DFT-LDA predicts that Mg2SCl2 (#166) has a CBM effective mass of 0.50 m_0.
DFT (PBEsol) predicts that Ca6TiS8 (#225) (remark: doubtful) has a CBM effective mass of 1.25 m_0.
r2SCAN meta-GGA gives Na2SnCl5F (#8) a CBM effective mass of 0.65 m_0.
HISS+SOC gives ordered Mg0.25Cd0.75S0.5Te0.5 (#6) a CBM effective mass of 0.17 m_0.
r2SCAN meta-GGA gives Ba2HfS2Se2 (I4/mmm) (remark: doubtful) a CBM effective mass of 0.28 m_0.
OFR2 gives Zn3SeTe2 (#156) a CBM effective mass of 0.12 m_0.
r²SCAN+D4 gives Sb2O2S (P21/m) a CBM effective mass of 0.85 m_0.
BEEF-vdW gives Al3PAsSb (#20) (remark: doubtful) a CBM effective mass of 0.34 m_0.